First-principles data

When neutral antisite Sn on the Zr sublattice (Sn_Zr) (next to 8 Zr) in Zr3Sn [Fm-3m] (supercell of 32 atoms, under zirconium-rich conditions) is calculated with PET-OMat-S (machine-learned potential), the E_f is -0.94 eV.

When a neutral vacant Nb site (Vac_Nb) in ordered Ta0.5Nb0.5C [P4/mmm] (32-atom cell, μ_i = μ_i(pure element)) is calculated with LDA, the E_f is 5.02 eV.

We ran r2SCAN on a neutral vacant C site (Va_C) (site 8 of 10) in GaVC2 [Cm] (40-atom cell, μ_i = μ_i(pure element)) (remark: doubtful: it includes the strain energy of another functional's geometry) and found that its E_f is 0.33 eV.

We ran PBEsol on a neutral vacant Mo site (Vac_Mo) in beta-MoB (supercell of 28 atoms, under molybdenum-rich conditions) and found that its E_f is 2.53 eV.

We ran r2SCAN on neutral antisite Hf on the Ti sublattice (Hf_Ti) (site 2 of 2) in ordered Hf0.25Zr0.25Ti0.5O2 [Pmm2] (24-atom cell, μ_i = μ_i(pure element)) and found that its E_f is -1.25 eV.

When a neutral S-on-Ta antisite in a sheet of TaS2 (36-atom cell, S-rich) is calculated with PBEsol (remark: doubtful), the E_f is 0.95 eV.

We ran PBEsol on a neutral vacant Al site (Vac_Al) (next to 8 Al and 4 Cu) in Al2Cu [Cmcm] (supercell of 36 atoms, under aluminum-rich conditions) and found that its E_f is 0.53 eV.

We ran LDA on neutral interstitial H (H_i) in PbSiGe2 [R3m] (28-atom cell, μ_i = μ_i(pure element)) (remark: doubtful: it includes the strain energy of another functional's geometry) and found that its E_f is 0.32 eV.

When a neutral Si-on-Ge antisite (site 1 of 3) in TaSi5Ge6 [P-4m2] (24-atom cell, from the pure elements) is calculated with PBE (remark: doubtful: it includes the strain energy of another functional's geometry), the E_f is -0.15 eV.

When a neutral vacant N site (Vac_N) in Hf2TiCN2 [I4/mmm] (30-atom cell, μ_i = μ_i(pure element)) is calculated with r2SCAN, the E_f is 3.88 eV.

We ran LDA on a neutral Li vacancy in LiMg2Ga [Fm-3m] (32-atom cell, from the pure elements) and found that its E_f is 0.08 eV.

When neutral antisite P on the B sublattice (P_B) (site 2 of 2) in Ga4B2P5Sb [P3m1] (36-atom cell, μ_i = μ_i(pure element)) is calculated with PBE, the E_f is -0.11 eV.

When a neutral Ba vacancy (16-fold site) in K2BaSi4 [Ima2] (28-atom cell, from the pure elements) is calculated with r2SCAN, the E_f is 3.25 eV.

We ran PW91 on a neutral vacant Ge site (Vac_Ge) in stannite-type Cu2ZnGeS4 (32-atom cell, μ_i = μ_i(pure element)) (remark: doubtful: it includes the strain energy of another functional's geometry) and found that its E_f is 2.85 eV.

We ran MACE-MPA-0 (machine-learned potential) on a neutral vacant Mg site (Vac_Mg) in ordered Mg0.5Zn0.5SiO3 [R3] (40-atom cell, μ_i = μ_i(pure element)) and found that its E_f is 6.66 eV.

We ran MACE-MPA-0 (machine-learned potential) on neutral antisite Ge on the Si sublattice (Ge_Si) (site 2 of 2) in ordered Ge0.25Si0.75O2 [Cmmm] (24-atom cell, μ_i = μ_i(pure element)) and found that its E_f is 3.18 eV.

When a neutral vacant P site (Vac_P) (site 1 of 7) in GaAl6P7 [Cm] (42-atom cell, μ_i = μ_i(pure element)) is calculated with r2SCAN, the E_f is 4.76 eV.

When neutral interstitial N (N_i) in simple cubic Ge (32-atom cell, μ_i = μ_i(pure element)) is calculated with PBE (remark: doubtful), the E_f is 3.02 eV.

We ran r2SCAN on a neutral vacant Si site (Vac_Si) in ordered SrNiSi0.5Ge0.5 [Pmm2] (24-atom cell, μ_i = μ_i(pure element)) (remark: doubtful: it includes the strain energy of another functional's geometry) and found that its E_f is 2.14 eV.

When a neutral vacant O site (Vac_O) in a sheet of ZnH2O2 (35-atom cell, μ_i = μ_i(pure element)) is calculated with SevenNet-l3i5+D3(BJ) (machine-learned potential), the E_f is 3.57 eV.

We ran PBE+D3(BJ) on a neutral vacant Bi site (Vac_Bi) in BiSeI [Pnma] (24-atom cell, μ_i = μ_i(pure element)) and found that its E_f is 2.77 eV.

We ran rev-vdW-DF2 on a neutral vacant Ge site (Vac_Ge) (site 2 of 2) in SnGe2S3 [P3m1] (24-atom cell, μ_i = μ_i(pure element)) (remark: doubtful: it includes the strain energy of another functional's geometry) and found that its E_f is 0.49 eV.

When a neutral vacant Ni site (Vac_Ni) (site 2 of 2) in CoNi3Si8 [Pmmm] (24-atom cell, μ_i = μ_i(pure element)) is calculated with MACE-MPA-0 (machine-learned potential), the E_f is 2.13 eV.

When a neutral vacant N site (Vac_N) (site 3 of 4) in Ge2SiN4 [R3m] (28-atom cell, μ_i = μ_i(pure element)) is calculated with MACE-MPA-0+D3(BJ) (machine-learned potential), the E_f is 3.96 eV.